DFT results

S diffusion along the Σ17 (410)[001] symmetric tilt grain boundary in fcc Cu | DFT-PBEsol (remark: the same calculation in r2SCAN missed its lab check) | segregation energy from its most stable site in bulk Cu (negative if bound) -0.94 eV
chlorine interfacial diffusion at the coincidence-lattice interface of Cu(111) against N-terminated WC-type TaN(0001), periodic interface cell with 4:3 surface cells, 30° between the lattices, TaN strain -0.6% × -0.6% | RPBE (remark: the same calculation in r2SCAN missed its lab check; an idealized interface) | segregation energy from its most stable site in bulk Cu (negative if bound) -0.51 eV